- LiMgN in F-43m: PET-OMAD-S (machine-learned potential) volume 10.2 Å³ per atom
- MgCd3In2Bi2 in Fmmm: r2SCAN (remark: doubtful: the cell and its end members may not have kept one structure) energy of mixing from Mg2InBi and Cd2InBi in the P4/mmm structure -11.00 meV/atom
- RbCeS2 in R-3m, +2.4% uniaxial strain along [1-100], other dimensions held: r2SCAN lowest optical phonon at the zone centre (negative if imaginary) 64.96 cm⁻¹
- W₃TiC₄ in P6̄m2, hexagonal: LDA (VWN) density of states within about 0.2 eV of the Fermi level 0.498 states/eV per atom, largest spin moment on one atom 0.001 μB
- CaRuAl2 in P4/mmm: WC computed band gap 0.00 eV
- Al₂Ga₂SnAs₂Se in C2, monoclinic: GW (G0W0 from HSE06) computed band gap 1.64 eV
- AgCu₇ in Fm3̄m, cubic: PET-OMat-S (machine-learned potential) bulk modulus 133 GPa
- InMoO₄F in C2/m, monoclinic, +1.5% [001] uniaxial strain: HSE06 computed smallest direct gap 5.551 eV
- lutetium oxyselenide in P3̄m1, trigonal: r2SCAN (remark: without LO-TO splitting) highest zone-center phonon frequency 487 cm⁻¹
- CsZn₄BiAs₂ in P4/mmm, tetragonal, +2% [001] uniaxial strain: TASK computed band gap 0.34 eV
- HfTaWMo in Pmmm: HSE06 (remark: without LO-TO splitting) highest zone-center phonon frequency 205 cm⁻¹
- CoPSe in Pmn21: r2SCAN lattice constant a 3.478 Å, lattice constant b 4.605 Å, lattice constant c 5.568 Å, density 6.289 g/cm³, mean distance to the nearest neighbour 2.270 Å [measured: CoPSe (pyrite type, high-pressure modification, Pa-3): density = 6.29 g/cm³ (298 K, X-ray density)]
- Fr2ZnF5 in P4/mmm, -2% uniaxial strain along [110]: r2SCAN volume 22.5 Å³ per atom
- Li₂ZnSnTe₄ in I4̄2m, tetragonal: PBEsol volume 30.3 Å³ per atom
- La5YMo2O12 in P1: r2SCAN (remark: not the ground state) formation energy -3.21 eV per atom
- zinc-blende gallium nitride in F4̄3m, cubic, +3% shear, axes [110] and [001]: HSE06 computed band gap 2.89 eV [measured: unstrained GaN (zinc blende, F-43m): band gap = 3.28 eV (direct)]
- Hg₂Zn₂S₃Se in P3m1, trigonal: r2SCAN (remark: without LO-TO splitting) highest zone-center phonon frequency 332 cm⁻¹
- LaW₂SiGeC in P4mm, tetragonal: PBEsol volume 16.3 Å³ per atom
- LaScNi₂Al₂ in P3̄m1, trigonal: r2SCAN density of states within about 0.2 eV of the Fermi level 0.830 states/eV per atom, Drude plasma energy (mean over directions) 3.187 eV, Drude plasma energy (in the basal plane) 3.518 eV, Drude plasma energy (along c) 2.393 eV, resistivity times mean free path, ρλ (mean over directions) 18.06 10⁻¹⁶ Ω m², resistivity times mean free path, ρλ (in the basal plane) 15.78 10⁻¹⁶ Ω m²
- TiNb₅ in P6̄m2, hexagonal: LDA density of states within about 0.4 eV of the Fermi level 1.122 states/eV per atom
- BaAu in P63/mmc: PBEsol bulk modulus 21 GPa
- MgGeP₂O₈ in C2/m, monoclinic, +1% [001] uniaxial strain: HSE06 computed band gap 5.53 eV
- LiTiPdGa in F4̄3m, cubic: PET-OMAD-S+D3(BJ) (machine-learned potential) longitudinal speed of sound in a polycrystal 5.448 km/s, transverse speed of sound in a polycrystal 2.850 km/s, elastic Debye temperature 399.9 K
- TiWCu in P4/nmm, tetragonal, ε_biax = +3.6% in the (110) plane: AM05 density of states within about 0.2 eV of the Fermi level 0.553 states/eV per atom, energy relative to the unstrained cell 35.46 meV/atom, mean in-plane stress, positive in tension 10.51 GPa